First-principles data

NbAs (niobium arsenide) (space group I41md), unsupported (100) film with a thickness of 0.69 nm, made, 4 atomic layers; PBEsol on rescaled r²SCAN geometries (remark: functionals differ widely on its moments); largest atomic magnetic moment 0.00 μB